Computed values

crystal & space group & method & remark & ΔE$_{mix}$ vs. Cm Nb$_{3}$V$_{2}$N$_{5}$ and Cm Nb$_{3}$Ta$_{2}$N$_{5}$ [meV atom⁻¹] \\
\hline
Nb3TaVN5 & Cm & AM05 & doubtful: it includes the strain energy of another functional's geometry & 8.777 \\